DFT results

## C_B(-1,-2) C_B(0,0) C_N(-1,-2) C_N(0,-1) defect in hBN
r2SCAN Berry phase and orbital centroids results
Stark difference dipole: 5.64 D